First-principles data

Formula; Symmetry; Case; Theory; Remark; Result
fragmentation of gas-phase IrO(OH)⁺ to OH⁺ and neutral IrO; -; -; ωB97M-V//ωB97X-D3(BJ); "not checked against measurements; unsure, as CCSD(T) disagrees; a ground state's spin is unsure"; energy of dissociation at 0 K 7.68 eV
H/Si(111) at 1 ML coverage (one H atop each surface Si); -; "band of the Mo-Cl stretch of Cl bonded to Mo (mixed with the skeletal bend at Mo bonded to Cl, two O and Si; one mode per cell) at the reacting site after the step Si-H* + MoO2Cl2 → Si-MoO2Cl* + HCl, 1.2 nm² surface cell"; r2SCAN+rVV10; "not checked against measurements; this method's intensities are noisy on Si and Ge, and weak ones by twofold or more; the product may have lower forms"; surface-normal component of the infrared intensity per cell 15 km/mol
first transition state in the aqueous cleavage of the Si-H bond of SiH(SiH3)2-H (a cluster model of silicon) by HO2⁻ (keeping its O-O bond); -; "3 further explicit waters, etchant at 1 mol/L, associative path; at this point: Si-O forms"; B3LYP-D4/C-PCM; -; "Si–H(leaving group) distance 1.539 angstrom; magnitude of the imaginary wavenumber 77 cm⁻¹; r(Si–O, forming) 2.195 angstrom; bond angle between the attacking and departing groups 177 °"
amorphous In-Ga-Zn-O (In:Ga:Zn = 1:3:6); -; "O atom (bonded to 1 In, 1 Ga and 1 Zn; 3.59 Å from the defect) at interstitial H (charge -1; as a hydroxyl; nearest metals Zn at 2.5 Å, Ga at 2.5 Å, In at 2.6 Å, Zn at 2.6 Å and Zn at 2.9 Å)"; HSE06 on r2SCAN geometries; "such values missed their lab check; a learned potential made the glass; metals trap two of the electrons, and in HSE06 such forms are almost never as stable as charge +1; includes a lasting rearrangement of the glass"; NQCC C_Q for ¹⁷O 4.52 MHz
pristine Ru(0001); -; "reaction Ru(EtCp)(NC4H4) → Ru(EtCp)* + NC4H4* (Ru(EtCp)(NC4H4) = (ethylcyclopentadienyl)(pyrrolyl)ruthenium) at a full inhibitor layer of butanethiol (bound by BuSH → C4H9S* + ½ H2; 5.7 per nm²), less one molecule per cell,, in-plane cell area 1.57 nm², pressure of the gas 10 Pa"; transition-state theory on optB88-vdW//r2SCAN+rVV10; "not checked against measurements; an unconfirmed saddle; the inhibitors move aside, over an unknown barrier; the top may be a constrained point on the way into the layer; with estimated vibrations"; log10 of the forward rate constant from the adsorbed state (s⁻¹) at 250 °C -12.0
amorphous In-Ga-Zn-O (In:Ga:Zn = 1:3:2); -; O atom (bonded to 3 Ga and 1 Zn at 1.85 to 2.34 Å), defect-free, melt-quenched sample 1; DFT-r2SCAN; "such values missed their lab check; a learned potential made the glass"; "NQCC C_Q for ¹⁷O -3.88 MHz; asymmetry η_Q of the quadrupole coupling tensor 0.54"
regular Al-O bond near the interface of Al2O3 on GaN(0001); -; 1.6 Å into the amorphous Al2O3 from interface 1, the Ga face, (0001), of GaN against Al2O3, total charge 0, reaction: among the atoms of Al-O + H2, a step that breaks Ga-O, O-Al and H-H and forms Ga-H and O-H; HISS; "one path at one site in one model; a more direct path may be much lower; not checked against measurements"; "E_a,fwd 0.92 eV; backward barrier 0.55 eV"
the 180° domain wall on (10-10) in wurtzite Ga0.583Y0.417N; -; the zigzag inversion boundary IDB*, one random arrangement of 216 sites; r2SCAN on r2SCAN+rVV10 geometries; "not checked against measurements; the walls aren't all flat"; "domain wall formation energy per unit area 146 mJ/m²; average domain wall migration barrier per unit area for a one-step advance of a flat wall 213 mJ/m²"
Ag; Fm-3m, #225; Al_Ag at the unstable stacking fault along the 1/6[11-2] slip path on (111); DFT-r2SCAN; -; "aluminum Bader net charge at the nearest site to the fault plane 1.00 e; nearest-neighbour distance of Al at the site closest to the fault plane 2.791 angstrom; Bader charge of Al far from the fault 0.97 e; shortest interatomic distance to Al at a site far from the fault 2.873 angstrom; V_rel (far from the fault) -2.4 Å³"
aqueous reaction of water with the SiGe model cluster Ge(GeH3)2(OH)-SiH3 that breaks the Ge–Si bond; -; adduct-free direct route in pure H₂O, 3 explicit waters in addition to the reactants; ωB97M-V/SMD//B3LYP-D4; this method missed its lab check; "ΔG of the reactant complex vs. separated reactants (25 °C) 15.6 kJ/mol; ΔG‡ relative to separated reactants (Ge-O forming, Ge-Si breaking, H transfer, 25 °C) 167.1 kJ/mol; product-complex free energy at 25 °C, referenced to the free reactants -2.7 kJ/mol"
amorphous HfO2 surface at a coverage of 6.7 OH per nm²; -; "C atom (bonded to O and 2 C; one of 2 alike) of intact adsorbed acetylacetone (enol), surface concentration Γ = 0.84 nm⁻²"; r2SCAN ΔSCF on r2SCAN+rVV10 geometries; "not checked against measurements; one small patch, and a learned potential made the glass; less sure, as electrons probably drifted into a level that the hole pulls down"; "shift in carbon 1s binding energy from that of carbon bonded to O and 2 C in gaseous acetylacetone at heavy-atom distances of 1.25, 1.43 and 1.50 Å -0.57 eV; final-state (screening) part of the C 1s shift (relative to C bonded to O and 2 C in gaseous Hacac, 1.25, 1.43 and 1.50 Å from its heavy neighbours) -1.42 eV"
3-atom Cu nucleus on a Ta(110) substrate; -; not reacted with the substrate; RPBE; the same calculation in r2SCAN+rVV10 missed its lab check; energy of the heaped or upright form less the flat-lying form 1.57 eV
Cl at the Σ = 9 (114)[1-10] symmetric tilt grain boundary in fcc Cu; -; substitutional at Cu site, 3.69 solute atoms/nm²; LAK + Landauer transport; "the same calculation in r2SCAN missed its lab check on pure metals' clean boundaries; a lower structure may exist; the solute changed the boundary's structure; may not be converged; the boundary changed form in its last relaxation"; "RA_doped − RA_clean 0.34 fΩ m²; ASR (area-specific resistance) 0.463 fΩ m²; mean electron reflection probability 34.3 %; area-normalised Landauer conductance, G/A 0.7421 ×10¹⁵ S/m²"
NH2 adsorbed on Ru/Si-terminated CsCl-type RuSi(110); -; -; r2SCAN+rVV10//rev-vdW-DF2; the same calculation in rev-vdW-DF2 missed its lab check; E_f (vs. NH3(g), H2(g)) -0.32 eV
the gas-phase reaction Si(CH3)3(N(C(CH3)(NCH(CH3)2))(CH(CH3)2)) → Si(CH3)3(N(C(CH3)(NCHCH3))(CH(CH3)2)) + CH3; -; -; rev-vdW-DF2//PBE0-D3(BJ); not checked against measurements; reaction enthalpy at 298 K 289.5 kJ/mol
gaseous MoH(SiHCl2)Cp(CO)(NO); -; -; ωB97X-D3(BJ); -; dipole moment 4.98 D
gaseous NbOBr⁻; -; quartet, anion of: bromooxoniobium; ωB97M-V//ωB97X-D3(BJ); the doublet is spin-contaminated, so the true gap may differ much; ΔE_el(quartet → doublet) 0.27 eV
amorphous SiO2 with 4.1 OH per nm²; -; reaction O-H* + ZrCp(NMe2)3 → O-Zr(NMe2)3* + CpH (ZrCp(NMe2)3 = (cyclopentadienyl)tris(dimethylamido)zirconium), 1.45 nm² cell, gas at 10 Pa; transition-state theory on optB88-vdW//r2SCAN+rVV10; "r2SCAN+rVV10 missed its lab check on sticking probabilities; a lower path may exist; one patch of a glass that a learned potential made; the saddle may be that of another motion; the slab has a lower form; with estimated vibrations"; log10 of the forward rate constant from the adsorbed state (s⁻¹) at 250 °C -2.0
bare (110)-oriented surface of rutile-structured SnO2; -; "Cl atom (in Cl3Hf; bonded to Hf) of the adsorbed product of the step HfCl4 → HfCl3* + Cl*, surface concentration Γ = 0.78 nm⁻²"; HSE06 ΔSCF on r2SCAN+rVV10 geometries; "its lab check passed, but had no case like this; the product may have lower forms"; Cl 2p3/2 core-electron binding energy (CEBE) from the adsorbate-free substrate's vacuum level on a scale anchored to one measured line 205.26 eV
gas-phase dissociative ionization e⁻ + ZrCl2(NMe2) → ZrCl(NMe2)⁺ + Cl + 2 e⁻; -; -; r2SCAN-D4//ωB97X-D3(BJ); not checked against measurements; thermochemical threshold E_th(0 K) 11.58 eV
gaseous Mo(NCMe)⁺; -; sextet, rearranged, cation of: (acetonitrile)molybdenum; ωB97X-D3(BJ); -; "Hirshfeld partial charge on molybdenum 0.69 e; Mo Hirshfeld spin population 4.83"
SiF4* → SiF3* + F* on the Si-terminated C54-TiSi2(111) surface; -; -; harmonic transition-state theory on optB88-vdW//rev-vdW-DF2; "the same calculation in rev-vdW-DF2 missed its lab check on barriers; DFT didn't follow the whole path"; "lg(k_fwd/s⁻¹) at 200 °C 3.4; lg(k_fwd/s⁻¹) at 300 °C 4.8; lg(k_fwd/s⁻¹) at 400 °C 5.8; log10(k_rev/s⁻¹) at 300 °C, per site at unit coverages 3.8; log10 of the reactive sticking coefficient at 300 °C -7.9"
hydroxylated α-Al2O3(0001), with 15.3 bridging OH per nm²; -; "N atom (in C12H30HfN3; bonded to 2 C and Hf; one of 3 alike) of the adsorbed product of the step O-H* + Hf(NEt2)4 → O-Hf(NEt2)3* + HNEt2, coverage 0.73 per nm²"; r2SCAN+rVV10; the product may have lower forms; "min. N-C bond distance 1.45 angstrom; longest N–C bond length 1.47 angstrom; d_N-Hf 2.07 angstrom; height along the surface normal, measured from the adsorbate-free slab's topmost heavy atom 3.1 angstrom"
dissociative electron attachment to gas-phase HfCl3(NH2) producing HfCl3⁻ and NH2; -; -; r2SCAN-D4//ωB97X-D3(BJ); not checked against measurements; thermochemical threshold E_th(0 K) 3.39 eV